First-principles data

According to r2SCAN+rVV10, the reaction Si-H* + ZrCl4 → Si-Cl* + ZrHCl3 (ligand's swap with surface hydrogen) on 2×1-reconstructed Si(100) surface with each dimer atom capped by a single hydrogen atom (calculated in a cell of 1.18 square nanometers) has a Si-Cl distance at the transition state (a bond that the reaction forms) of 2.25 Å, a Zr-H distance at the transition state (a bond that the reaction forms) of 1.91 Å, a Si-H distance at the transition state (a bond that the reaction breaks) of 1.93 Å and a Zr-Cl distance at the transition state (a bond that the reaction breaks) of 2.63 Å.
According to r2SCAN+rVV10, the etch step (*O)2Si(OH)2 + HCl(g) → (*O)SiCl(OH)2 + *OH (HCl breaking the Si-O back bond) on α-quartz SiO2(0001) with 9.7 OH per nm², all in geminal Si(OH)2 pairs (simulation cell with a 1.44 nm² cross-section parallel to the surface) has a Si-Cl distance at the transition state (a bond that the reaction forms) of 2.22 Å, a O-H distance at the transition state (a bond that the reaction forms) of 0.98 Å, a Cl-H distance at the transition state (a bond that the reaction breaks) of 2.63 Å, a Si-O distance at the transition state (a bond that the reaction breaks) of 2.03 Å and a lower bound on the transition state's imaginary frequency of 51 cm-1.